Calculated properties

When a KTaO₃(100)/cubic C(100) stack is calculated with r²SCAN+rVV10 with HSE06 band edges, the valence offset (film less substrate) is -1.52 eV and the conduction offset (film less substrate) is -3.40 eV. When a PbI₂(0001) [4H polytype]/CuBSe₂(103) stack is calculated with r²SCAN+rVV10 with HSE06 band edges, the valence offset (film less substrate) is -1.37 eV and the conduction offset (film less substrate) is -1.52 eV. We ran r²SCAN+rVV10 with HSE06 band edges on a Ba₂ZnO₃(001)/InGaZnO₄(112̄0) stack and found that its valence offset (film less substrate) is 0.824 eV and its conduction offset (film less substrate) is 2.31 eV. When Fm-3m CaSe(100) on Pnma SrH2(011) is calculated with r²SCAN+rVV10 with HSE06 band edges, the valence offset (film less substrate) is 1.02 eV and the conduction offset (film less substrate) is -0.341 eV. We ran r²SCAN+rVV10 with HSE06 band edges on a NaMgF₃(001)/CaTiO₃(001) stack, fit 2 and found that its valence offset (film less substrate) is -2.99 eV and its conduction offset (film less substrate) is 2.69 eV. When R-3m Sr3V2O8(0001) on 4H SiC(11-20) is calculated with r²SCAN+rVV10 with HSE06 band edges, the valence offset (film less substrate) is -3.09 eV and the conduction offset (film less substrate) is -0.996 eV. When a BaB₂O₄(112̄0)/tetragonal GeO₂(110) stack is calculated with r²SCAN+rVV10 with HSE06 band edges, the valence offset (film less substrate) is 0.819 eV and the conduction offset (film less substrate) is 3.79 eV. When I41/a CaWO4(001) on P43212 ZnP2(001) is calculated with r²SCAN+rVV10 with HSE06 band edges, the valence offset (film less substrate) is -3.85 eV and the conduction offset (film less substrate) is -0.399 eV. When P42/mnm SnO2(100) on P-3m1 MgCl2(0001) is calculated with r²SCAN+rVV10 with HSE06 band edges, the valence offset (film less substrate) is 0.0148 eV and the conduction offset (film less substrate) is -4.13 eV. When Fm-3m CsF(110) on R-3m LaSb5O12(10-14) is calculated with r²SCAN+rVV10 with HSE06 band edges, the valence offset (film less substrate) is -1.32 eV and the conduction offset (film less substrate) is 1.32 eV. We ran r²SCAN+rVV10 with HSE06 band edges on a ThO₂(110)/CdTe(110) stack and found that its valence offset (film less substrate) is -1.51 eV and its conduction offset (film less substrate) is 3.23 eV. We ran r²SCAN+rVV10 with HSE06 band edges on a BeS(110)/Si₂N₂O(110) stack and found that its valence offset (film less substrate) is 0.270 eV and its conduction offset (film less substrate) is -2.30 eV. When an InSe(0001) [P6₃/mmc]/AgCuS(100) stack is calculated with r²SCAN+rVV10 with HSE06 band edges, the valence offset (film less substrate) is -0.465 eV and the conduction offset (film less substrate) is -0.472 eV. When Fm-3m Mg2Ge(110) on P42/nmc ZrO2(100) is calculated with r²SCAN+rVV10 with HSE06 band edges, the valence offset (film less substrate) is 4.67 eV and the conduction offset (film less substrate) is -0.597 eV. When Fm-3m CaSe(100) on Pm-3m BaZrO3(100) is calculated with r²SCAN+rVV10 with HSE06 band edges, the valence offset (film less substrate) is 2.29 eV and the conduction offset (film less substrate) is 0.457 eV. We ran r²SCAN+rVV10 with HSE06 band edges on P-3m1 SnSe2(0001) on I41/amd ScPO4(100) and found that its valence offset (film less substrate) is 2.72 eV and its conduction offset (film less substrate) is -2.72 eV.